Computed values

YIn2GaAl3N7 (space group Cm) / DFT-HSE06 / ΔE_mix vs. Cm In3GaAl3N7 and Cm Y3GaAl3N7 -2.750 meV atom⁻¹
Y5Sb3 (space group P63/mcm), neutral Sb vacancy, 32-atom cell, Sb-rich / DFT-HSE06 (remark: doubtful: it includes the strain energy of another functional's geometry) / ΔE_f 4.47 eV
TiMgLi2O4 (space group I-4m2), (1 0 0) surface, 4.0 Å thick layer / DFT-HSE06 / computed VBM–CBM gap 5.43 eV
Zn2Au2Ti (space group Cmcm) / r2SCAN+SOC / computed VBM–CBM gap 0.00 eV